DFT results

crystal  space group  system  theory  result
Cu₂NiSb₂Sn₂  No. 8  -  SOGGA11  DOS near E_F (about ±0.4 eV) 0.409 states/eV per atom
cubic Laves phase Cr₂Ta  -  Mn-on-Ta substitution (Mn_Ta), 1 out of 8  r²SCAN  DOS near E_F (about ±0.4 eV) 0.781 states/eV per atom; spin polarization near E_F 6.98 %; total spin magnetic moment of the cell 4.613 μ_B; maximum site-projected spin moment 3.682 μ_B
Ti5Zn2Ga5  C2/m  Ta substituting for Ti (next to 6 Ga, 2 Ti and 4 Zn), 20% Ta  HSE  DOS near E_F (about ±0.4 eV) 0.374 states/eV per atom
AsGa₂N  No. 26  -  GGA-PBEsol  DOS near E_F (about ±0.4 eV) 0.060 states/eV per atom
SrPd4Si2  P42/mnm  neutral Sr vacancy, 28-atom cell  r²SCAN  DOS near E_F (about ±0.4 eV) 0.409 states/eV per atom
CIn₂Ni₆  No. 225  neutral In vacancy (V_In), supercell size: 36 atoms  r²SCAN  DOS near E_F (about ±0.4 eV) 0.484 states/eV per atom
AlMgZr₆  No. 123  In-on-Mg substitution (In_Mg), 1 out of 4  BEEF-vdW  DOS near E_F (about ±0.4 eV) 0.951 states/eV per atom
BNbNi  No. 189  -  r2SCAN+rVV10  DOS near E_F (about ±0.4 eV) 0.534 states/eV per atom
Mg2Sc6O  Fm-3m  -  r²SCAN  DOS near E_F (about ±0.4 eV) 0.996 states/eV per atom
AuIn₂Ti  No. 123  Al-on-In substitution (Al_In), 1 out of 16  GGA-PBEsol  DOS near E_F (about ±0.4 eV) 0.543 states/eV per atom
CoFe₄  No. 164  Ni-on-Fe substitution (Ni_Fe) (site 3 of 4), x_Ni = 12.5%  LDA  DOS near E_F (about ±0.4 eV) 1.468 states/eV per atom; spin polarization near E_F -34.04 %; total spin magnetic moment of the cell 21.55 μ_B; maximum site-projected spin moment 2.538 μ_B
Co₂CuRu  No. 123  neutral Ru on the Cu site (Ru_Cu), supercell size: 32 atoms  BEEF-vdW  DOS near E_F (about ±0.4 eV) 1.181 states/eV per atom; spin polarization near E_F -30.26 %; total spin magnetic moment of the cell 34.29 μ_B; maximum site-projected spin moment 1.641 μ_B
LaRh₄Si₄Y  No. 123  neutral Y vacancy (V_Y), supercell size: 40 atoms  r2SCAN+SOC  DOS near E_F (about ±0.4 eV) 0.427 states/eV per atom
Al4Zr2C5  C2/m  Se substituting for C (next to 6 Zr), 1 in 15  TASK  DOS near E_F (about ±0.4 eV) 0.121 states/eV per atom
Cu₂Ru₃TaTi₄  No. 8  neutral Ti on the Ru site (Ti_Ru) (next to 3 Ta and 5 Ti), supercell size: 30 atoms  r²SCAN  DOS near E_F (about ±0.4 eV) 0.753 states/eV per atom
InNi₅P  No. 123  neutral In vacancy (V_In), supercell size: 28 atoms  r2SCAN+rVV10  DOS near E_F (about ±0.4 eV) 0.866 states/eV per atom